formula; theory; remark; most stable charge state for E_F at midgap [e]; maximum stable charge state [e]; q_min (stable charge states) [e]
substitutional NO on the Se site in a freestanding 2H-WSe2 monolayer; HSE; a charge is only barely stable; 0.00; 1; -1